Computed values

Task: estimate the LAK result for a neutral titanium-on-aluminum antisite defect in gamma-titanium monoaluminide (cell size N_atoms = 32).
Answer: density of states within about 0.4 eV of the Fermi level 0.854 states/eV per atom

Q: What does r²SCAN give for a nickel dopant on a platinum site in orthorhombic Sr₅Pt₂Sn (space group No. 69) (1 out of 8)?
A: The density of states within about 0.4 eV of the Fermi level is 0.544 states/eV per atom.

Task: estimate the LAK result for hexagonal Zr₅Pb₃O (space group No. 193).
Answer: density of states within about 0.4 eV of the Fermi level 0.501 states/eV per atom

Task: estimate the r2SCAN+D3(BJ) result for a neutral aluminum-on-scandium antisite defect in Heusler ScAu₂Al (cell size N_atoms = 32).
Answer: density of states within about 0.4 eV of the Fermi level 0.388 states/eV per atom

Q: What does r2SCAN+rVV10 give for hexagonal MgRh₂ (space group No. 194)?
A: The density of states within about 0.4 eV of the Fermi level is 0.735 states/eV per atom.

Q: What does TM give for a neutral H interstitial in HfZrTi3N5 (space group R3m) (40-atom cell)?
A: The density of states within about 0.4 eV of the Fermi level is 0.372 states/eV per atom.

Q: What does optB86b-vdW give for a neutral titanium vacancy (13-fold site) in tetragonal Ti₄FeZn (space group No. 123) (cell size N_atoms = 24)?
A: The density of states within about 0.4 eV of the Fermi level is 1.074 states/eV per atom.

Task: estimate the BEEF-vdW result for IrPt3 (space group Pm-3m).
Answer: density of states within about 0.4 eV of the Fermi level 1.439 states/eV per atom